First-principles data

- USiS [P4/nmm]: PBEsol average DOS within approximately ±0.2 eV of the Fermi level 1.504 states/eV per atom, spin polarization ratio near the Fermi energy 63.65 %, maximum site-projected spin moment 1.367 μB
- tetragonal UAsTe [P4/nmm]: r²SCAN average DOS within approximately ±0.2 eV of the Fermi level 0.971 states/eV per atom, spin polarization ratio near the Fermi energy 85.49 %, maximum site-projected spin moment 2.500 μB [experiment: UAsTe (I4/mmm): ordered moment = 1.29 μB (for U, neutron diffraction)]
- monoclinic Ti₃MoN₂(100) slab [C2/m], 8.5-Å-thick slab: HSE06 average DOS within approximately ±0.2 eV of the Fermi level 0.344 states/eV per atom
- orthorhombic MnPt₅(010) slab [Cmmm], 11.7-Å-thick slab: PBEsol average DOS within approximately ±0.2 eV of the Fermi level 1.101 states/eV per atom, spin polarization ratio near the Fermi energy 24.52 %, maximum site-projected spin moment 3.690 μB
- tetragonal ScRhPtSn(100) slab [I4̄m2], 6.3-Å-thick slab: r²SCAN+D3(BJ) average DOS within approximately ±0.2 eV of the Fermi level 0.592 states/eV per atom
- orthorhombic MgAg₂TeSe₄(110) slab [Imma], 11.1-Å-thick slab: r²SCAN average DOS within approximately ±0.2 eV of the Fermi level 0.401 states/eV per atom
- orthorhombic Ba₆Mg₅Ag(010) slab [Cmmm], 9.0-Å-thick slab: N12 (remark: doubtful) average DOS within approximately ±0.2 eV of the Fermi level 1.212 states/eV per atom
- tetragonal molybdenum phosphide (MoP) [I4₁md]: r²SCAN+SOC average DOS within approximately ±0.2 eV of the Fermi level 0.566 states/eV per atom, mean Fermi velocity ⟨v_F⟩ 4.190 10⁵ m/s
- trigonal Pt₂ZnGe₂(112̄0) slab [P3̄m1], 8.6-Å-thick slab: LDA average DOS within approximately ±0.2 eV of the Fermi level 0.311 states/eV per atom
- Y₂PtIn, thin film exposing the (110) face, ~10 Å thick, indexed on the ordered crystal's axes, outermost In replaced by Cd: rev-vdW-DF2 average DOS within approximately ±0.2 eV of the Fermi level 0.790 states/eV per atom
- hexagonal Mg₆AuBi₂(101̄0) slab [P6̄2m], 6.6-Å-thick slab: PBEsol (remark: doubtful) average DOS within approximately ±0.2 eV of the Fermi level 0.214 states/eV per atom
- Ag5Se2S [Imm2]: PBEsol average DOS within approximately ±0.2 eV of the Fermi level 0.500 states/eV per atom, Hill-averaged shear modulus G_H 11.37 GPa, polycrystalline Young's modulus (Hill) 31.64 GPa, VRH Poisson's ratio 0.391, polycrystalline longitudinal sound velocity 2.950 km s⁻¹, polycrystalline transverse sound velocity 1.247 km s⁻¹
- Pd2Au8Al [C2/m], (100) surface, 13.8 Å film: r²SCAN average DOS within approximately ±0.2 eV of the Fermi level 0.327 states/eV per atom
- tetragonal Ta₂Pt(100) slab [I4/mcm], 12.7-Å-thick slab: r²SCAN average DOS within approximately ±0.2 eV of the Fermi level 0.912 states/eV per atom
- rhombohedral HfTa₂MoC₃(112̄0) slab [R3m], 7.8-Å-thick slab: HSE06 average DOS within approximately ±0.2 eV of the Fermi level 0.399 states/eV per atom
- tetragonal LaRu₂SiAs(100) slab [I4mm], 8.4-Å-thick slab: PBEsol average DOS within approximately ±0.2 eV of the Fermi level 0.539 states/eV per atom